Simulation summary

Compound	Space group	Theory	Remark	Alloy formation enthalpy from the P6̄2m parent compounds HfTiGe and HfZrGe [meV per atom]
Ge3 Hf3 Ti1 Zr2	Amm2	SG4	doubtful: it includes the strain energy of another functional's geometry	9.888